Computed values

a-InGaZnO₄, In atom (bonded to 5 O; 3.88 Å from the defect) at an O vacancy (charge 0; the missing O was bonded to 1 Ga and 3 Zn; nearest metals Zn at 1.7 Å, Zn at 1.8 Å, Ga at 1.8 Å, Zn at 2.6 Å and In at 3.4 Å); HSE06 on r2SCAN geometries (remark: such values missed their lab check, which had only other elements; a learned potential made the glass); ¹¹⁵In quadrupolar coupling constant C_Q: 271 MHz